formula & case & theory & remark & result \\
\hline
borophosphosilicate glass with a 3:2:14 molar ratio of boron to phosphorus to silicon (model composition Si$_{28}$B$_6$P$_4$O$_{75}$) & reaction P=O + NH3 → P(NH2)-OH of one molecule with one P=O bond, at one 1.46 Å bond picked for a low product, with the attacked P bonded to 4 O, and the double bond's O to 1 P & transition-state theory on r2SCAN+rVV10 & not checked against measurements; the glass is a bond-switching model; other bonds change too; may be several orders of magnitude too high; no tunnelling or back reaction & base-10 logarithm of the per-bond reaction rate in s⁻¹ under equilibrium with the gas phase (p = 1 bar, T = 25 °C) -42.2 \\
non-crystalline HfO$_2$ & reaction Hf-O + CH3OH → Hf-OCH3 + H-O of one molecule with one Hf-O bond, one representative bond, d(Hf–O) = 2.2 Å, forming ∠Hf–O–Hf = 103° and 144°, attacked Hf bound to 8 O, leaving O to 3 Hf & transition-state theory on r2SCAN+rVV10 & not checked against measurements; a learned potential made the glass; other bonds change too; the search is unsure in glasses with a metal; the attacked bond doesn't fully break; no tunnelling or back reaction & base-10 logarithm of the per-bond reaction rate in s⁻¹ under equilibrium with the gas phase (p = 1 bar, T = 400 °C) -29.9; base-10 logarithm of the per-bond reaction rate in s⁻¹ under equilibrium with the gas phase (p = 1 bar, T = 900 °C) -16.0 \\
non-crystalline MgSiO$_3$ & reaction Mg-O + HF → Mg-F + H-O of one molecule with one Mg-O bond, at one 3.05 Å bond picked as typical, with the attacked Mg bonded to 5 O, and the leaving O to 2 Si at angles of 77° and 149° to the bond & transition-state theory on r2SCAN+rVV10 & not checked against measurements; a learned potential made the glass; other bonds change too; the search is unsure in glasses with a metal; the attacked bond doesn't fully break; counted from a lower form of the glass; no tunnelling or back reaction & base-10 logarithm of the per-bond reaction rate in s⁻¹ under equilibrium with the gas phase (p = 1 bar, T = 400 °C) 2.0; base-10 logarithm of the per-bond reaction rate in s⁻¹ under equilibrium with the gas phase (p = 1 bar, T = 900 °C) 3.5 \\
non-crystalline Y$_2$Si$_2$O$_7$ & reaction Y-O + H2O → Y-OH + H-O of one molecule with one Y-O bond, for one 2.31 Å Y–O linkage taken as typical, its attacked Y having 7 bonds to O and its outgoing O having 1 to Si and 2 to Y, at 87° and 127° to the linkage & transition-state theory on r2SCAN+rVV10 & not checked against measurements; a learned potential made the glass; other bonds change too; may be several orders of magnitude too high; the search is unsure in glasses with a metal; the highest of 2 saddles; the H passes by way of another atom; rough, as the saddle's unstable mode wasn't resolved; the attacked bond doesn't fully break; no tunnelling or back reaction & base-10 logarithm of the per-bond reaction rate in s⁻¹ under equilibrium with the gas phase (p = 1 bar, T = 25 °C) -5.6 \\
a-Si:H (10% H, H$_{12}$Si$_{108}$ cell) & reaction Si-H + H2 → Si-H + H2 of one molecule with one Si-H bond, at one 1.5 Å bond picked for a low transition state, with the attacked Si bonded to 1 H and 3 Si, and the leaving H to 1 Si & transition-state theory on r2SCAN+rVV10 & not checked against measurements; a learned potential made the glass; other bonds change too; some cells of the glass have a lower form; the highest of 2 saddles; a higher saddle may lie on the way; no tunnelling or back reaction & base-10 logarithm of the per-bond reaction rate in s⁻¹ under equilibrium with the gas phase (p = 1 bar, T = 400 °C) -7.9; base-10 logarithm of the per-bond reaction rate in s⁻¹ under equilibrium with the gas phase (p = 1 bar, T = 900 °C) -1.5 \\
non-crystalline HfSiO$_4$ & reaction Hf-O + NH3 → Hf-NH2 + H-O of one molecule with one Hf-O bond, one representative bond, d(Hf–O) = 2.16 Å, forming ∠Hf–O–Hf = 90° and 147°, attacked Hf bound to 7 O, leaving O to 3 Hf & transition-state theory on r2SCAN+rVV10 & not checked against measurements; a learned potential made the glass; other bonds change too; the search is unsure in glasses with a metal; the attacked bond doesn't fully break; no tunnelling or back reaction & base-10 logarithm of the per-bond reaction rate in s⁻¹ under equilibrium with the gas phase (p = 1 bar, T = 400 °C) -4.9; base-10 logarithm of the per-bond reaction rate in s⁻¹ under equilibrium with the gas phase (p = 1 bar, T = 900 °C) -0.8 \\
non-crystalline Zn$_2$SiO$_4$ & reaction Si-O + H2O → Si-OH + H-O of one molecule with one Si-O bond, at a representative 1.65 Å Si–O bond, with the attacked Si coordinated by 4 O, and the leaving O by 1 Si and 2 Zn at 117° and 134° to that bond & transition-state theory on r2SCAN+rVV10 & not checked against measurements; a learned potential made the glass; other bonds change too; may be several orders of magnitude too high; the search is unsure in glasses with a metal; the highest of 2 saddles; rough, as the saddle's unstable mode wasn't resolved; no tunnelling or back reaction & base-10 logarithm of the per-bond reaction rate in s⁻¹ under equilibrium with the gas phase (p = 1 bar, T = 25 °C) -23.7 \\
a-SiN:H with 20 at.% H (Si$_{44}$N$_{62}$H$_{26}$ model) & reaction Si-N + H2 → Si-H + H-N of one molecule with one Si-N bond, one bond selected for low E$_{TS}$, r = 1.88 Å, CN(attacked Si) = 4 N, CN(leaving N) = 3 Si, θ(Si–N–Si) = 119° and 129° relative to the bond & transition-state theory on r2SCAN+rVV10 & not checked against measurements; the glass is a bond-switching model; may be several orders of magnitude too high; counted from a lower form of the glass; no tunnelling or back reaction & base-10 logarithm of the per-bond reaction rate in s⁻¹ under equilibrium with the gas phase (p = 1 bar, T = 25 °C) -17.0 \\